Task: estimate the PBEsol result for monoclinic intermetallic Ti5Ga2(102) surface (space group P21/m).
Answer: surface energy γ 2.09 J/m^2

Task: estimate the r2SCAN result for trigonal UZr2C3 (uranium zirconium carbide) (space group P-3m1).
Answer: volume 13.9 Å³ per atom

Task: estimate the HSE06 result for monoclinic Na2Sc2SnS6 (sodium scandium tin sulfide) (space group C2/m).
Answer: calculated band gap 2.16 eV

Task: estimate the r2SCAN result for cubic Ca26GeS27 (space group Fm-3m).
Answer: formation energy -2.37 eV per atom

Q: What does r2SCAN give for tetragonal CoPtH (cobalt platinum hydride) (space group P4/mmm)?
A: The volume is 9.8 Å³ per atom.

Task: estimate the LDA result for trigonal Au5Bi2Sb4 (gold bismuth antimonide) (space group P-3m1).
Answer: incompressibility 88 GPa

Task: estimate the the study of doping limits (r²SCAN+rVV10, against HSE06's band edges) result for monoclinic TeSe2 (space group C2).
Answer: p-type dopability limit above the valence band edge -0.38 eV

Q: What does r²SCAN+D4 give for monoclinic SbSe2 (space group C2/m)?
A: The volume is 27.7 Å³ per atom.

Task: estimate the HSE06 result for LuPaO4 (space group P4/mmm).
Answer: magnetic moment 0.00 μB per atom

Task: estimate the PBEsol result for the (302) surface plane of orthorhombic Sc6Ta5Re3N16 (scandium tantalum rhenium nitride) (space group Amm2).
Answer: surface energy γ 2.58 J/m^2

Task: estimate the r2SCAN result for tetragonal intermetallic Ir8Pt2Be3Ga7 (space group P4mm).
Answer: mass per unit volume 15.45 g/cm^3, E_coh 5.50 eV per atom and N(EF) 0.147 per eV per atom

Q: What does r2SCAN give for orthorhombic CoPO4 (space group Cmcm)?
A: The magnetic moment is 0.00 μB per atom.